DFT results

Formula; Symmetry; System; Theory; Remark; Result; lab value
trigonal TaW3S7Se; #156; shear strain of +4.5% between the [1-100] and [0001] directions; optB88-vdW; -; density of electronic states g(E) within roughly 0.4 eV on either side of the Fermi level 0.177 states/eV per atom; -
orthorhombic K4Bi3 intermetallic; #63; -; r2SCAN; -; density of electronic states g(E) within roughly 0.4 eV on either side of the Fermi level 0.360 states/eV per atom; -
trigonal Ca3P2As4I4; #156; -; PBEsol; -; density of electronic states g(E) within roughly 0.4 eV on either side of the Fermi level 0.607 states/eV per atom; -
monoclinic Au5Cu3Sn8 intermetallic; #10; +1% strain applied along the [001] axis; vdW-DF2; -; density of electronic states g(E) within roughly 0.4 eV on either side of the Fermi level 0.449 states/eV per atom; -
Ta2SSe3; R3m; -3% biaxial strain in the (0001) plane; PBE+D3(BJ); -; "density of electronic states g(E) within roughly 0.4 eV on either side of the Fermi level 0.634 states/eV per atom; strain energy 26.37 meV/atom; average in-plane stress (σ_xx + σ_yy)/2 (tensile > 0) -6.958 GPa"; -
hexagonal TaNbCo4 intermetallic; #187; non-spin-polarized; WC; -; density of electronic states g(E) within roughly 0.4 eV on either side of the Fermi level 1.438 states/eV per atom; -
PdNi5Al6; C2/m; +0.75% biaxial strain in the (010) plane; SCAN; -; density of electronic states g(E) within roughly 0.4 eV on either side of the Fermi level 0.398 states/eV per atom; -
Ta2WCo9; P-3m1; -; LDA; -; density of electronic states g(E) within roughly 0.4 eV on either side of the Fermi level 1.012 states/eV per atom; -
monoclinic Nb3AsP2; #8; Cm-ordered, unlike-pair fraction 25%; r2SCAN; -; "density of electronic states g(E) within roughly 0.4 eV on either side of the Fermi level 0.251 states/eV per atom; energy measured from that of the Cm ordering with an unlike-pair fraction of 42% -3.746 meV/atom"; -
CsFe2SiAs; I4mm; no spin; PBEsol; doubtful; "density of electronic states g(E) within roughly 0.4 eV on either side of the Fermi level 1.049 states/eV per atom; relative energy vs. the run started from ferromagnetic order 78.26 meV per Fe atom"; -
monoclinic Hf2Zr3Se10 (hafnium zirconium selenide); #12; -; PBE; doubtful; density of electronic states g(E) within roughly 0.4 eV on either side of the Fermi level 0.340 states/eV per atom; -
monoclinic MnAu intermetallic; #12; -1% equibiaxial strain in (100); PBEsol; -; "density of electronic states g(E) within roughly 0.4 eV on either side of the Fermi level 0.776 states/eV per atom; largest single-site spin moment (m_max) 3.440 μB"; unstrained MnAu (body-centred tetragonal, c/a < 1, P4/mmm): ordered moment = 4.2 μB (for Mn)
monoclinic SnMo3Te8 (tin molybdenum telluride); #6; -; vdW-DF-cx; -; density of electronic states g(E) within roughly 0.4 eV on either side of the Fermi level 0.530 states/eV per atom; -
orthorhombic TiNbO4 (titanium niobium oxide); #51; -; r2SCAN; doubtful: the average over energy may be far from the value at the Fermi level itself, and can even change the other way; density of electronic states g(E) within roughly 0.4 eV on either side of the Fermi level 0.596 states/eV per atom; -
orthorhombic AgAu3C8 (silver gold carbide); #38; -; LDA; -; density of electronic states g(E) within roughly 0.4 eV on either side of the Fermi level 0.399 states/eV per atom; -
trigonal Mo3ReS6Se2; #156; -; GFN1-xTB (tight binding); doubtful: it relaxed to a cell whose proportions differ from the given one's by over 8%; density of electronic states g(E) within roughly 0.4 eV on either side of the Fermi level 0.247 states/eV per atom; -